Calculated properties

| compound | symmetry | system | theory | remark | result |
|---|---|---|---|---|---|
| amorphous In-Ga-Zn-O (In:Ga:Zn = 3:2:1) | - | O atom (bonded to 3 In and 2 Zn at 2.00 to 2.45 Å), sample 2, generated by quenching, no defect introduced | r2SCAN with semicore states | such values missed their lab check; a learned potential made the glass | C_Q(¹⁷O) 1.10 MHz |
| gas-phase reaction BMe2Ph → BMe2 + Ph | - | - | a collision-limit estimate on PBE0-D3(BJ) | not checked against measurements | maximum possible log10 k∞ at 200 °C, k∞ in s⁻¹ -32.2; maximum possible log10 k∞ at 300 °C, k∞ in s⁻¹ -23.1; maximum possible log10 k∞ at 400 °C, k∞ in s⁻¹ -16.7 |
| a-SiO2 (4.1 OH/nm²) | - | reaction O-H* + Zr(NMe2)4 → O-Zr(NMe2)3* + HNMe2 (Zr(NMe2)4 = tetrakis(dimethylamido)zirconium) at a full inhibitor layer of (dimethylamino)trimethylsilane (bound by SiMe3(NMe2) + H* → SiC3H9* + C2H7N; 2.8 per nm²), supercell area 1.45 nm², p_gas = 10 Pa | transition-state theory on optB88-vdW//r2SCAN+rVV10 | not checked against measurements; one patch of a glass that a learned potential made; the slab has a lower form; with estimated vibrations | Arrhenius activation energy Ea with the adsorbed state as initial state, T = 250 °C 1.51 eV; decadic logarithm of the rate coefficient in s⁻¹ for reaction out of the adsorbed state at 250 °C -5.8; log10 of the rate constant of the reverse reaction in s⁻¹ at 250 °C 5.9; log10 of the reaction probability per surface collision at 250 °C -16.2 |
| O at the Σ5 (001) twist GB in fcc Cu | - | areal solute density 1/0.64 nm⁻² | r²SCAN | only its sign was checked against measurements | change in Griffith work of interfacial separation per solute atom (Rice-Wang, negative if embrittling), solute at the energetically preferred site on either fracture surface -1.45 eV; ΔW_sep (solute at its lowest-energy fracture-surface site) -0.36 J m-2 |
| polar orthorhombic (Pca21) HfO2 with N on 3.12% of the anion sites and compensating vacancies on 1.56% of the O sites | - | (111) film at -2% biaxial strain, Hf32O61N2 cell | GGA-PBEsol | not checked against measurements | lattice constant a 5.188 Å; lattice constant b 4.984 Å; cell length c 5.031 Å |
| a-Al2O3 (7.2 OH/nm²) | - | B atom (bonded to 3 F, and to O of the surface) of intact adsorbed BF3, adsorption density 0.90 nm⁻² | PBEsol ΔSCF on r2SCAN+rVV10 geometries | its lab check passed, but had no case like this; one small patch, and a learned potential made the glass; the surface is metastable, as it has a lower form; a bond of the surface opens | boron 1s ionisation energy referred to the adsorbate-free surface's vacuum level after calibration against a single measured line 199.52 eV |
| Mo Σ7 (321)[-111] symmetric tilt GB (bcc) containing Ti | - | solute replacing Mo at 2.3 Å from the GB plane, coverage of 1 atom per 0.93 nm² | r²SCAN | this method missed its lab check | E_seg vs. substitutional solute in bulk Mo (E_seg < 0: segregation favored) 0.13 eV |
| F on O's site in amorphous InGaZnO4 (cooled at 3 K/ps) | - | at an O site originally bonded to Zn at 1.99 Å, In at 2.03 Å, In at 2.05 Å, Fermi level at the conduction band minimum, against ½F2 and ½O2 | r²SCAN | a learned potential made the glass; not checked against measurements; one site in one model; the ion has left its site, so it's more like an interstitial near a neutral vacancy | defect formation energy E^f[X^q] for q = -1 0.39 eV |
| the gas-phase ligand exchange Si(OCH3)4 + AlH3 → SiH(OCH3)3 + AlH2(CH3O) | - | - | ωB97X-D3(BJ) | - | change in entropy from reactants to products at 298 K and 1 bar 41.8 J/(mol K); ΔZPE_rxn 6.0 kJ mol⁻¹ |
| the gas-phase dissociative electron attachment e⁻ + SnClI3 → SnClI2 + I⁻ | - | - | B2GP-PLYP-D3(BJ)//ωB97X-D3(BJ) | not checked against measurements | 0 K thermochemical limit for the reaction -0.58 eV |
| wurtzite ZnO doped with Ti (2.08% of cation sites), charge-compensated by cation vacancies (2.08% of cation sites) | - | stress-free, Zn46TiO48 SQS supercell, one configuration, monodomain | r²SCAN | not checked against measurements | stiffness matrix element C11 194 GPa; stiffness matrix element C12 117 GPa; stiffness matrix element C13 104 GPa; stiffness matrix element C33 204 GPa; stiffness matrix element C44 36 GPa |
| amorphous indium gallium oxide with an atomic In:Ga ratio of 1:1 | - | O atom (bonded to 1 In and 2 Ga; 3.37 Å from the defect) at an O vacancy (charge +2; the missing O was bonded to 1 In and 2 Ga; nearest metals Ga at 2.3 Å, Ga at 2.3 Å, Ga at 2.6 Å, Ga at 2.8 Å and In at 3.1 Å) | r²SCAN | not checked against measurements; a learned potential made the glass; without the cell's charged background, about 0.2 eV higher per unit of positive charge; with the core hole its sign may differ | initial-state contribution to the O 1s binding energy shift from the average over O atoms in the defect-free film -0.43 eV; initial-state contribution to the O 1s binding energy shift, referenced to the same atom with no defect present 0.12 eV |
| amorphous indium zinc oxide with an atomic In:Zn ratio of 2:1 | - | In atom (bonded to 6 O; 3.06 Å from the defect) at interstitial H (charge -1; as H on metal; nearest metals In at 1.9 Å, In at 1.9 Å, In at 3.0 Å, In at 3.1 Å and In at 3.4 Å) | r²SCAN | such values missed their lab check, which had only other elements; a learned potential made the glass; the structure isn't a minimum in HSE06; usually not the lowest form at this charge | C_Q(¹¹⁵In) 336 MHz; η (EFG) 0.59 |
| wurtzite AlN | - | As_N center, charge +1, spin 1/2, about C3v symmetry, nucleus: Al with 4 N at 1.90 to 1.91 Å, 3.13 Å from the atom with the most spin | HSE | the isotropic part lacks core polarization | smallest-magnitude principal value of the ²⁷Al hyperfine tensor 4.31 MHz; intermediate-magnitude principal component of A(²⁷Al) 4.31 MHz; aluminum-27 A-tensor principal value with the largest magnitude 4.93 MHz |
| gas-phase silylation reaction TaI5 + SiH4 → Ta(SiH3)I4 + HI | - | - | ωB97X-D3(BJ) | - | activation entropy ΔS‡ at 298 K and 1 bar for the singlet pathway from isolated reactants -145.0 J/(mol K); ΔZPVE from the separated reactants to the singlet TS 0.2 kJ mol⁻¹ |
| amorphous In-Ga-Zn-O (In:Ga:Zn = 2:1:1) | - | In atom (neighbours O at 2.04, 2.11, 2.13 and 2.13 Å; H at 1.86 Å; nearest metal In at 3.27 Å; 1.86 Å from the defect) at interstitial H (charge 0; as H on metal; nearest metals In at 1.9 Å, Ga at 2.5 Å, In at 3.0 Å, Zn at 3.2 Å and In at 3.3 Å) | r²SCAN | a learned potential made the glass; the structure isn't a minimum in HSE06; this method's Ga and In couplings were 30 to 70% too small in two measured radicals; the isotropic part lacks core polarization; this form is never the stable one in HSE06 | a_iso(¹¹⁵In) -559 MHz; principal value of A(¹¹⁵In) with the smallest magnitude -507 MHz; principal ¹¹⁵In hyperfine coupling constant of intermediate magnitude -576 MHz; A_max(¹¹⁵In) (hyperfine principal value of largest magnitude) -593 MHz |
| CdTe | F-43m | Se on Te's site at the intrinsic stacking fault on (111), charge 0 | PBEsol on r2SCAN geometries | not checked against measurements | ΔE_seg (site adjacent to the fault plane, nearest position, negative = segregation favored) 0.001 eV; E_seg at the most stable site near the fault, negative for binding -0.001 eV |
| Br in place of one Ir atom 4.6 Å below the stepped Ir(211) surface | - | - | r2SCAN+rVV10 on rescaled rev-vdW-DF2 geometries | the same calculation in rev-vdW-DF2 missed its lab check on pure metals | reaction energy for substituting Br for Ir, consuming HBr(g) and yielding ½ H2(g) and Ir(s) 5.27 eV |
| 4H-SiC | P63mc | F on C's site next to interstitial F, in its lowest form at each charge | HSE | not checked against measurements | defect relaxation volume in charge state +2 at EF = E_VBM 10.2 Å3; defect relaxation volume in charge state +2 at EF = E_CBM 10.9 Å3; slope of defect formation energy vs. (001) biaxial tensile strain, charge state +2, Fermi level at VBM -352 meV/%; strain derivative of the defect formation energy for uniaxial stress along [100] (tensile strain positive), charge state +2, EF at the VBM, minimum over defect orientations -183 meV/%; maximum strain derivative of the defect formation energy over orientations, uniaxial tension along [100], charge state +2, Fermi level at the VBM -51 meV/% |
| gaseous imidazole | - | C atom (bonded to H, C and N; the higher in binding energy of 2 such), one molecule in free space | PBEsol ΔSCF on r2SCAN+rVV10 geometries | - | C 1s ionization potential (IP, relative to vacuum, aligned to one experimental line) 291.37 eV; C 1s core-level shift with respect to C bound to 4 H atoms in gaseous CH4 0.53 eV |
| the reaction cyclo[CH2CH2CH2CHCH2CH2CHCH]* → cod* + H* on Al-terminated θ-CuAl2(001) | - | cod: 1,5-cyclooctadiene | rev-vdW-DF2 | the surface itself rearranges | C-H separation at the saddle point for the dissociating bond 1.89 Å; modulus of the imaginary harmonic frequency of the transition structure on a rigid slab 334 1/cm; Q_ads^TS (Bader, net) -2.23 e; E_ZPE(TS) − E_ZPE(IS) -0.15 eV |
| one Zr atom on free-standing pristine monolayer 1T-PtS2 | - | where it lands, in a periodic sheet of 48 atoms | HSE06+rVV10 on r2SCAN+rVV10 geometries | - | highest occupied molecular orbital (HOMO) energy with respect to the vacuum on the atom's side of the sheet -5.62 eV; E_LUMO vs. vacuum level on the side with the atom -4.40 eV |
| breaking of the Si-N bond of the SiN_x model cluster Si(NH2)(OH)2-NH2 by the HF/H3O⁺ pair in water | - | extra explicit H2O: 3, etchant: 1 mol/L, preassociated, mechanism: associative | ωB97M-V/SMD//B3LYP-D4 | this method missed its lab check; ωB97M-V's Si-N barriers are far below those from measured etch rates | Gibbs free energy barrier at 25 °C (largest rise from the reactants or any preceding minimum) 48.2 kJ mol⁻¹; log10 of the pseudo-first-order Eyring rate constant per bond in s⁻¹ at 25 °C and 1 mol/L preassociated etchant 4.3 |
| freestanding (010)-oriented monoclinic HfO2 (P21/c) thin film with a thickness of 6 cation layers | - | HF uptake: 2 per 26 Å² per face | r2SCAN+rVV10 | not checked against measurements | effective CN in cation plane 1, numbered from the surface inward and averaged over both faces 6.8; effective CN in cation plane 2, numbered from the surface inward and averaged over both faces 6.8; effective CN in cation plane 3, numbered from the surface inward and averaged over both faces 6.8 |
| Ti(NH3)I(a) → Ti(NH2)I(a) + H(a) on TiN(100)-N/Ti | - | - | optB88-vdW//rev-vdW-DF2 | this method puts whole depositions too far uphill | ΔE of reaction with adsorbates at infinite separation -0.85 eV |
| second transition state in the aqueous cleavage of the Si-O bond of SiF3-OSO2OH (a cluster model of SiO2 in sulfuric acid) by H3PO4 | - | 3 further explicit waters, etchant at 1 mol/L, associative path; at this point: Si-O forms | B3LYP-D4/C-PCM | - | interatomic distance r(Si-O) for the bond to the departing group 1.806 Å; magnitude of the unstable-mode frequency 45 1/cm; Si-O distance (forming bond) 3.091 Å; angle of the bond being formed to the leaving-group bond 89 ° |
| CH3OH(a) → CH2OH(a) + H(a) on NiSi(111)-Ni/Si | - | - | rev-vdW-DF2 | not checked against measurements | ΔE of reaction with adsorbates at infinite separation -0.41 eV |
| aqueous conversion of [MoO2(HPO4)(OH)(H2O)2]⁻ (distorted octahedral, singlet, ligand bound by 1 phosphoryl O, protonated at phosphoryl O) to [MoO2(HPO4)(OH)(H2O)]⁻ (octahedral, singlet, ligand bound by 2 phosphoryl O, protonated at phosphoryl O) | - | balanced by liquid water; ligand, in any protonation state: phosphate | LC-ωPBE-D3(BJ)/SMD//B3LYP-D4 with no outer waters | not checked against measurements | Gibbs energy change under standard-state conditions at 25 °C -7.5 kJ mol⁻¹ |
| surface step CH2CH* + O* → C2H2* + OH* on the (10-15) face of ruthenium | - | - | harmonic transition-state theory on optB88-vdW//rev-vdW-DF2 | the same calculation in rev-vdW-DF2 missed its lab check on barriers | log10 k_fwd (s⁻¹ per site, unit coverages) at 200 °C -0.6; log10 k_fwd (s⁻¹ per site, unit coverages) at 300 °C 1.8; log10 k_fwd (s⁻¹ per site, unit coverages) at 400 °C 3.6; log10 of the backward rate constant in site⁻¹ s⁻¹ at 300 °C and unit coverages -0.4 |
| diamond (C) | - | Pt_C center, q = -1, 3 unpaired spins, without phonon-carrier scattering | HSE06 (partly with r2SCAN force constants) + T-matrix and Boltzmann transport | the same calculation in r2SCAN missed its lab check on dopants that give free carriers; leaves out scattering by the defect's spin or reorientation; from a small supercell, whose images affect the defect strongly | defect concentration for a 10% reduction in lattice thermal conductivity at 300 K 1.1e+18 cm^-3; defect concentration for a 50% reduction in lattice thermal conductivity at 300 K 1.6e+19 cm^-3 |
| Hf-site co-substituted SrHfO3 perovskite (1 Mg + 2 Nb, 8-f.u. cell) | - | lowest arrangement found, stress-free, space group P-1, pseudocubic axes a ≤ b ≤ c, single domain at 0 K and fixed strain | DFT-LDA | not checked against measurements | b-axis relative permittivity between −1 and +1 MV/cm 35.8; field-induced polarization along b at 1 MV/cm 3.08 μC/cm2; energy-storage density W at E = 1 MV/cm (E ∥ b) 1.54 J/cm³ |
| Al(C2H5)3(ads) → Al(C2H5)2(ads) + C2H5(ads) on mixed-terminated (Al/Ir) IrAl(110) | - | - | harmonic transition-state theory on RPBE//rev-vdW-DF2 | it probably has a faster way to split; no saddle, as the path falls straight to the products | log10 of the backward rate constant in site⁻¹ s⁻¹ at 300 °C and unit coverages 8.6; log10 of the fraction of gas-phase collisions with the surface that lead to reaction at 300 °C -1.6 |